DFT results

When AgAu<sub>2</sub>Ga<sub>3</sub>O<sub>15</sub>Sc<sub>6</sub> (P-6m2, No. 187) is calculated with r2SCAN meta-GGA, the density is 6.10 g/cc, the formation energy ΔE<sub>cp</sub> relative to the most competing phases is 19 meV/atom and the cohesive energy of the solid is 5.86 eV/atom.